First-principles data

Compound & Functional & Shortest distance across the interface [Å] & Interfacial dipole [eV] \\
\hline
cubic CoSi$_{2}$(111)/tetragonal Li$_{2}$CN$_{2}$(101) junction & r2SCAN+rVV10 & 1.89 & 2.28 \\
P63/mmc NiSb(10-11) on P4/nmm AgLaOS(001), fit 3 & r2SCAN+rVV10 & 2.24 & 0.539 \\
Fm-3m Ir(110) on Cmc21 K2Se3(100), fit 2 & r2SCAN+rVV10 & 2.41 & 0.124 \\
fcc Co(100)/tetragonal CuInS$_{2}$(103) junction & r2SCAN+rVV10 & 2.23 & -0.785 \\
face-centered cubic Pt (111)/monoclinic PrCuS₂ (001) interface & r2SCAN+rVV10 & 2.22 & 0.899 \\
cubic YH$_{2}$(110)/rhombohedral NaYS$_{2}$(10$\bar{1}$4) junction & r2SCAN+rVV10 & 2.33 & -1.06 \\
C15 HfMo$_{2}$(100)/cubic BeS(100) junction & r2SCAN+rVV10 & 2.22 & -0.196 \\
B2 HoMg(110)/cubic Ca$_{3}$SnO(110) junction & r2SCAN+rVV10 & 2.97 & 1.42 \\